| Crystal | Case | Functional | Remark | out-of-plane separation Δz between adjacent Nb and lower Ru layers [Å] | Minimum interatomic distance d_min(Ru–Nb) across the Ru(bottom)/Nb interface [Å] |
|---|---|---|---|---|---|
| hcp Ru(0001) / 4 atomic planes of bcc Nb(110) / hcp Ru(0001) junction | lowest layer named first, shared in-plane supercell holding 11:9:11 surface cells, peak strain 0.2%, angle between close-packed rows across the lower interface 5°, across the upper 5° | r2SCAN meta-GGA | an idealized interface | 2.30 | 2.54 |